{"formula": "aluminum arsenide (AlAs)", "case": "(110)-cut slab, about 10 Å thick, with Sb for the outermost As", "xc": "PBE0@PBE", "electron affinity χ [eV]": 3.99}
{"formula": "TaSi5Ge6", "sg": "P-4m2", "xc": "GFN1-xTB (tight binding)", "density of states N(E) averaged over approximately E_F ± 0.4 eV [states/eV per atom]": 0.597}
{"formula": "MgLa2TiO6(010) slab", "sg": "P21/c", "case": "11.1 Å film", "xc": "DFT-PBEsol", "avg. NN distance r_NN [angstrom]": 2.024, "vertical distance between the film's topmost and bottommost nuclei [angstrom]": 10.25, "minimum interatomic distance [angstrom]": 1.827}
{"formula": "Zn2Cd2SSeTe2", "sg": "Pm", "xc": "Stillinger-Weber (force field)", "shear modulus (VRH average) [GPa]": 27.87, "modulus of elasticity (Hill average) [GPa]": 72.55, "ω_max(Γ) of the simulation cell [cm⁻¹]": 398.3, "E_mix (ref. Cd4SSeTe2 and Zn4SSeTe2, both R3m) [meV/atom]": 12.39, "isotropic Poisson ratio (VRH)": 0.302, "speed of sound (longitudinal, polycrystalline) [km/s]": 4.224}